Calculated properties

When Zn-Zr codoped zincblende AlN with 16.7% and 16.7% of the cations replaced, respectively (zero pressure, one Al32Zn8Zr8N48 SQS) is calculated with PBEsol (remark: not checked against measurements), the lattice constant a is 4.504 Å.
When rutile TiO2 with 2 Al for Ti and 1 O vacancy in 16 formula units (lowest arrangement found, (101) film clamped to the lattice of RuO2, space group P1, the ideal rutile cell's axes) is calculated with PBEsol (remark: not checked against measurements; the rutile cell can't hold a distortion that may lower it; for one orientation of the dopants), the lattice constant a is 4.603 Å, the lattice constant b is 4.466 Å, the lattice constant c is 2.944 Å, the volume per formula unit is 30.26 Å³ and the largest deviation of a cell angle from 90° is 1.1 degrees.
We ran PBEsol on wurtzite AlN with 16.7% Zn and 16.7% Si on the cation sublattice ((0001) film, equibiaxial strain +2%, one SQS realization, cell contents Al32Zn8Si8N48) (remark: not checked against measurements) and found that its lattice constant a is 3.167 Å and its lattice constant c is 4.947 Å.
We ran r2SCAN+rVV10 on wurtzite AlN with 8.33% B and 8.33% Lu on the cation sublattice (zero pressure, one Al40B4Lu4N48 SQS) (remark: not checked against measurements) and found that its lattice constant a is 3.120 Å and its lattice constant c is 4.946 Å.
We ran HSE06 on w-Al0.67Sc0.33N:In with In at 16.7% of cation sites (zero pressure, one Al24Sc16In8N48 SQS) (remark: not checked against measurements) and found that its lattice constant a is 3.326 Å and its lattice constant c is 5.142 Å.
We ran r²SCAN on YAu (Cmcm, #63) (axes a < c < b) and found that its lattice constant a is 3.739 Å, its lattice constant b is 10.977 Å and its lattice constant c is 4.636 Å.
When Nb2N (diniobium nitride) (P-31m, #162) is calculated with r²SCAN, the lattice constant a is 5.304 Å and the lattice constant c is 4.977 Å. Experiment gives it a = 5.267, c = 4.988 Å (β).
When Zr-doped rutile TiO2 (1 Zr replacing Ti in 8 formula units) (epitaxial (110) film fully strained on an IrO2 substrate, P1 phase, parent rutile axes a ≤ b) is calculated with r2SCAN+rVV10 (remark: not checked against measurements; for one orientation of the dopants), the lattice constant a is 4.510 Å, the lattice constant b is 4.511 Å, the lattice constant c is 3.161 Å, the volume per formula unit is 32.15 Å³ and the largest deviation of a cell angle from 90° is 0.3 degrees.
We ran HSE06 on HfO2 (polar orthorhombic, Pca2_1) with Ce on 12.5% of cation sites, dopants filling adjacent cation planes in turn, the planes perpendicular to the orthorhombic c axis of the polar phase (Hf28Ce4O64 supercell, zero stress) (remark: not checked against measurements) and found that its lattice constant a is 5.284 Å, its lattice constant b is 5.088 Å and its lattice constant c is 5.114 Å.
We ran LDA on P-doped wurtzite Al0.67Sc0.33N (4.17% anion substitution) (zero pressure, one Al32Sc16P2N46 SQS) (remark: not checked against measurements) and found that its lattice constant a is 3.266 Å and its lattice constant c is 4.995 Å.
We ran PBEsol on anatase TiO2 with 1 Sc for Ti and 1 interstitial Li in 8 formula units (lowest arrangement found, stress-free, space group P1, the ideal anatase cell's axes a ≤ b) (remark: not checked against measurements; functionals give different space groups) and found that its lattice constant a is 3.817 Å, its lattice constant b is 3.849 Å, its lattice constant c is 9.506 Å, its volume per formula unit is 34.91 Å³ and its largest deviation of a cell angle from 90° is 0.1 degrees.
We ran r2SCAN+rVV10 on wurtzite AlN with B on 16.7% of the cation sites ((0001) film at -1% biaxial strain, one quasi-random Al40B8N48 cell) (remark: not checked against measurements) and found that its lattice constant a is 2.988 Å and its lattice constant c is 4.871 Å.
We ran r2SCAN+rVV10 on wurtzite AlN with As on 4.17% of the anion sites (stress-free, Al48N46As2 cell) (remark: not checked against measurements) and found that its lattice constant a is 3.140 Å and its lattice constant c is 5.027 Å.
We ran r2SCAN+rVV10 on anatase-type TiO2 containing 1 oxygen vacancy and 2 Ti-site La for every 12 formula units (most favorable arrangement found, P1 symmetry, no external stress, a ≤ b in the ideal anatase frame) (remark: not checked against measurements; the anatase cell is partly reconstructed) and found that its lattice constant a is 3.539 Å, its lattice constant b is 3.665 Å, its lattice constant c is 11.260 Å, its volume per formula unit is 36.17 Å³ and its largest deviation of a cell angle from 90° is 5.5 degrees.
We ran PBEsol on ZrO2 in the polar orthorhombic Pca2_1 structure with Gd replacing 6.25% and Ce replacing 3.12% of the cations, charge-balanced by vacancies on 1.56% of the O sites (zero pressure, one Zr29Gd2CeO63 SQS) (remark: not checked against measurements) and found that its lattice constant a is 5.275 Å, its lattice constant b is 5.084 Å and its lattice constant c is 5.115 Å.
When perovskite SrHfO3 with 1 Ga for Hf and 1 Nb for Hf in 8 formula units (lowest arrangement found, stress-free, space group P-1, pseudocubic axes a ≤ b ≤ c) is calculated with LDA (remark: not checked against measurements), the lattice constant a is 4.001 Å, the lattice constant b is 4.004 Å, the lattice constant c is 4.009 Å, the volume per formula unit is 64.23 Å³, the mean bond angle at the anions that join octahedra is 158.0 degrees and the largest deviation of a cell angle from 90° is 0.2 degrees.
When perovskite SrTiO3 ((001) film clamped to the lattice of BaSnO3, space group Ima2, pseudocubic axes a ≤ b) is calculated with LDA (remark: not checked against measurements), the lattice constant a is 4.085 Å, the lattice constant b is 4.085 Å, the lattice constant c is 3.692 Å, the volume per formula unit is 61.60 Å³ and the mean bond angle at the anions that join octahedra is 162.6 degrees.
When rock salt AlN with In on 41.7% of the cation sites (stress-free, one quasi-random Al28In20N48 cell) is calculated with LDA (remark: not checked against measurements), the lattice constant a is 4.310 Å.
When rock salt AlN with Be on 12.5% of the cation sites and Si on 12.5% of the cation sites (stress-free, one quasi-random Al36Be6Si6N48 cell) is calculated with LDA (remark: not checked against measurements), the lattice constant a is 3.967 Å.
When wurtzite Al0.67Sc0.33N with 8.33% Mg and 8.33% Ti on the cation sublattice (zero pressure, one Al24Sc16Ti4Mg4N48 SQS) is calculated with r2SCAN+rVV10 (remark: not checked against measurements), the lattice constant a is 3.324 Å and the lattice constant c is 4.922 Å.
We ran LDA on B1-phase Al0.67Sc0.33N with B occupying 4.17% of cation sites (zero pressure, one Al30Sc16B2N48 SQS) (remark: not checked against measurements) and found that its lattice constant a is 4.183 Å.
We ran LDA on B1-phase AlN with Sc occupying 33.3% of cation sites (zero pressure, one Al32Sc16N48 SQS) and found that its lattice constant a is 4.176 Å.
When layered hexagonal (held flat) GaN with Sc on 12.5% of the cation sites (stress-free, one quasi-random Ga42Sc6N48 cell) is calculated with LDA, the lattice constant a is 3.334 Å and the lattice constant c is 4.588 Å.
When layered hexagonal (held flat) Al0.75Sc0.25N with O on 12.5% of the anion sites and compensating vacancies on 4.17% of the cation sites (stress-free, one quasi-random Al34Sc12N42O6 cell) is calculated with r2SCAN+rVV10 (remark: not checked against measurements), the lattice constant a is 3.402 Å and the lattice constant c is 4.217 Å.